First-principles data

low quartz (silica), defect pair of B replacing Si and Ga replacing Si, charge -1, spin 1/2, about C1 symmetry, nucleus: Si with 4 O at 1.60 to 1.63 Å, 3.17 Å from the atom with the most spin by HSE06 → ∫(ρ↑ − ρ↓) dV over the atom's Voronoi cell -0.001 electrons, p contribution to the site's PAW-sphere spin magnetisation -0.001 electrons